Calculated properties

Y-doped tetragonal (P42/nmc) Hf<sub>0.75</sub>Zr<sub>0.25</sub>O<sub>2</sub> with Y on 12.5% of cation sites and compensating vacancies on 3.12% of O sites, cell and ions relaxed to zero stress, single Hf<sub>21</sub>Zr<sub>7</sub>Y<sub>4</sub>O<sub>62</sub> SQS cell / r2SCAN (remark: the tetragonal cell has distorted in this method) / shortest pseudocubic lattice parameter: 5.119 Å / middle pseudocubic lattice parameter: 5.120 Å / longest pseudocubic lattice constant: 5.156 Å
non-polar orthorhombic (Pbcn) HfO2 with Sc on 6.25% of the cation sites and compensating vacancies on 1.56% of the O sites, clamped to the polar phase's (001) plane at -2% biaxial strain, in its own lowest orientation, one quasi-random Hf30Sc2O63 cell / r2SCAN+rVV10 (remark: not checked against measurements) / shortest pseudocubic lattice parameter: 4.918 Å / middle pseudocubic lattice parameter: 5.120 Å / longest pseudocubic lattice constant: 5.693 Å
antipolar o-ZrO<sub>2</sub> (Pbca) doped with 6.25 cat.% Al and with H on 3.12% of the anion sites, cell and ions relaxed to zero stress, single Zr<sub>30</sub>Al<sub>2</sub>O<sub>62</sub>H<sub>2</sub> SQS cell / LDA (remark: not checked against measurements) / shortest pseudocubic lattice parameter: 4.968 Å / middle pseudocubic lattice parameter: 4.994 Å / longest pseudocubic lattice constant: 5.177 Å
antipolar Pbca phase of ZrO<sub>2</sub> with La and Ta substituted on 6.25% and 6.25% of the cation sites, respectively, epitaxially strained to the (001) plane of the polar phase at -2% biaxial strain, in its own lowest-energy orientation, single Zr<sub>28</sub>La<sub>2</sub>Ta<sub>2</sub>O<sub>64</sub> SQS / r2SCAN (remark: not checked against measurements) / shortest pseudocubic lattice parameter: 5.005 Å / middle pseudocubic lattice parameter: 5.202 Å / longest pseudocubic lattice constant: 5.293 Å
Hf<sub>0.5</sub>Zr<sub>0.5</sub>O<sub>2</sub> (Pbcn, SG 60) with tin at 6.25% of cation sites, epitaxially strained to the (001) plane of the polar phase at -2% biaxial strain, in its own lowest-energy orientation, single Hf<sub>15</sub>Zr<sub>15</sub>Sn<sub>2</sub>O<sub>64</sub> SQS / r2SCAN (remark: not checked against measurements) / shortest pseudocubic lattice parameter: 4.946 Å / middle pseudocubic lattice parameter: 5.170 Å / longest pseudocubic lattice constant: 5.741 Å
tetragonal (P42/nmc) ZrO2 with Mg on 3.12% of the cation sites, compensating vacancies on 1.56% of the O sites and uncompensated vacancies on 1.56% of the O sites, stress-free, one quasi-random Zr31MgO62 cell / r2SCAN (remark: not checked against measurements) / shortest pseudocubic lattice parameter: 5.088 Å / middle pseudocubic lattice parameter: 5.088 Å / longest pseudocubic lattice constant: 5.206 Å
La-doped polar orthorhombic HfO<sub>2</sub> (Pca2₁) with La on 6.25% of cation sites and charge-compensating vacancies on 1.56% of O sites, epitaxially strained to the (001) plane of the polar phase at -2% biaxial strain, in its own lowest-energy orientation, single Hf<sub>30</sub>La<sub>2</sub>O<sub>63</sub> SQS / PBEsol (remark: not checked against measurements) / shortest pseudocubic lattice parameter: 4.943 Å / middle pseudocubic lattice parameter: 5.154 Å / longest pseudocubic lattice constant: 5.280 Å
Pca2₁ ZrO<sub>2</sub> with 6.25% Sn on the cation sites, epitaxially strained to the (111) plane of the polar phase at +2% biaxial strain, in its own lowest-energy orientation, single Zr<sub>30</sub>Sn<sub>2</sub>O<sub>64</sub> SQS / PBEsol (remark: not checked against measurements) / shortest pseudocubic lattice parameter: 5.084 Å / middle pseudocubic lattice parameter: 5.101 Å / longest pseudocubic lattice constant: 5.322 Å
antipolar Pbca phase of ZrO<sub>2</sub> with Ba and Ta substituted on 3.12% and 6.25% of the cation sites, respectively, cell and ions relaxed to zero stress, single Zr<sub>29</sub>Ta<sub>2</sub>BaO<sub>64</sub> SQS cell / PBEsol (remark: not checked against measurements) / shortest pseudocubic lattice parameter: 5.036 Å / middle pseudocubic lattice parameter: 5.089 Å / longest pseudocubic lattice constant: 5.260 Å
La-doped polar orthorhombic ZrO<sub>2</sub> (Pca2₁) with La on 12.5% of cation sites and charge-compensating vacancies on 3.12% of O sites, epitaxially strained to the (111) plane of the polar phase at 0% biaxial strain, in its own lowest-energy orientation, single Zr<sub>28</sub>La<sub>4</sub>O<sub>62</sub> SQS / r2SCAN (remark: not checked against measurements; the best-oriented polar phase is strongly distorted) / shortest pseudocubic lattice parameter: 5.154 Å / middle pseudocubic lattice parameter: 5.213 Å / longest pseudocubic lattice constant: 5.292 Å
Sc-doped tetragonal (P42/nmc) ZrO<sub>2</sub> with Sc on 12.5% of cation sites and compensating vacancies on 3.12% of O sites, epitaxially strained to the (111) plane of the polar phase at -2% biaxial strain, in its own lowest-energy orientation, single Zr<sub>28</sub>Sc<sub>4</sub>O<sub>62</sub> SQS / r2SCAN (remark: not checked against measurements) / shortest pseudocubic lattice parameter: 5.086 Å / middle pseudocubic lattice parameter: 5.098 Å / longest pseudocubic lattice constant: 5.179 Å
monoclinic (P21/c) HfO2 with Al on 6.25% of the cation sites, Gd on 6.25% of the cation sites and compensating vacancies on 3.12% of the O sites, stress-free, one quasi-random Hf28Al2Gd2O62 cell / r2SCAN+rVV10 (remark: not checked against measurements) / shortest pseudocubic lattice parameter: 5.103 Å / middle pseudocubic lattice parameter: 5.143 Å / longest pseudocubic lattice constant: 5.329 Å
non-polar Pbcn phase of HfO<sub>2</sub> with 6.25% of the cations replaced by Mg and 6.25% by Mo, cell and ions relaxed to zero stress, single Hf<sub>28</sub>Mg<sub>2</sub>Mo<sub>2</sub>O<sub>64</sub> SQS cell / PBEsol (remark: not checked against measurements) / shortest pseudocubic lattice parameter: 4.879 Å / middle pseudocubic lattice parameter: 5.183 Å / longest pseudocubic lattice constant: 5.710 Å
antipolar orthorhombic (Pbca) HfO2 with Ca on 3.12% of the cation sites and W on 3.12% of the cation sites, stress-free, one quasi-random Hf30CaWO64 cell / LDA (remark: not checked against measurements) / shortest pseudocubic lattice parameter: 4.952 Å / middle pseudocubic lattice parameter: 5.006 Å / longest pseudocubic lattice constant: 5.177 Å
ZrO<sub>2</sub> in the antipolar orthorhombic phase, space group Pbca (No. 61), coherent with the (011) plane of the polar phase at -1% biaxial strain, in its own most stable orientation / LDA (remark: not checked against measurements) / shortest pseudocubic lattice parameter: 4.993 Å / middle pseudocubic lattice parameter: 5.028 Å / longest pseudocubic lattice constant: 5.161 Å
antipolar o-ZrO<sub>2</sub> (Pbca) doped with 6.25 cat.% Al and with Cl on 3.12% of the anion sites, cell and ions relaxed to zero stress, single Zr<sub>30</sub>Al<sub>2</sub>O<sub>62</sub>Cl<sub>2</sub> SQS cell / LDA (remark: not checked against measurements) / shortest pseudocubic lattice parameter: 4.977 Å / middle pseudocubic lattice parameter: 5.038 Å / longest pseudocubic lattice constant: 5.235 Å